DFT results

Calculations on rhombohedral EuPaP₂ [R-3m] with r²SCAN yield an EFG tensor eigenvalue Vzz for Eu of -2.43 ×10²¹ V/m², an electric field gradient asymmetry η at the europium nucleus of 0.00, a Eu NQCC (absolute value) of 53.1 MHz, a highest pure quadrupole resonance frequency of europium of 15.9 MHz, an EFG tensor eigenvalue Vzz for P of 0.56 ×10²¹ V/m² and an electric field gradient asymmetry η at the phosphorus nucleus of 0.00.